Computed values

an M-phase (P21/c) Hf₀.₅Zr₀.₅O₂ (110) film with 12 layers of metal ions and vacuum on both sides (Hf and Zr in alternate planes, bare) was studied in r2SCAN+rVV10 (remark: this method missed its lab check), where its percent change in the distance between cation planes 7 and 8 with respect to the bulk (counting from the side with the higher vacuum level) equals -1.1 %, its percent change in the distance between cation planes 8 and 9 with respect to the bulk (counting from the side with the higher vacuum level) equals 1.6 %, its percent change in the distance between cation planes 9 and 10 with respect to the bulk (counting from the side with the higher vacuum level) equals -4.3 %, its percent change in the distance between cation planes 10 and 11 with respect to the bulk (counting from the side with the higher vacuum level) equals 6.9 % and its percent change in the distance between cation planes 11 and 12 with respect to the bulk (counting from the side with the higher vacuum level) equals -15.9 %.

an M-phase (P21/c) ZrO₂ (1̄01) film with 8 layers of metal ions and vacuum on both sides (with 1 × (O added as a peroxide) on each face per 35 Å² cell) was studied in r2SCAN+rVV10 (remark: not checked against measurements), where its percent change in the distance between cation planes 7 and 8 with respect to the bulk (counting from the side with the higher vacuum level) equals -8.2 %.

Within r2SCAN+rVV10, a slab model of the orthorhombic Pca21 HfO₂ (101) surface (free-standing, 8 cation layers) (polar axis c, at -3% biaxial strain, with 1 × (OH⁻ added on the positive face and H⁺ added on the negative face) per 34 Å² cell) (remark: not checked against measurements) is found to have a deviation of the cation interplanar spacing d_7,8 from its bulk value (planes indexed from the surface with positive polarization charge) of -9.1 %.

a free-standing wurtzite (P6_3mc) GaN(0001) slab with 10 cation layers (2×2 cell, with 3 × (F⁻ added on the positive face and H⁺ added on the negative face) per 35 Å² cell) was studied in r2SCAN+rVV10 (remark: not checked against measurements), where its deviation of the cation interplanar spacing d_7,8 from its bulk value (planes indexed from the surface with positive polarization charge) equals -0.1 %, its deviation of the cation interplanar spacing d_8,9 from its bulk value (planes indexed from the surface with positive polarization charge) equals -0.1 % and its deviation of the cation interplanar spacing d_9,10 from its bulk value (planes indexed from the surface with positive polarization charge) equals 0.1 %.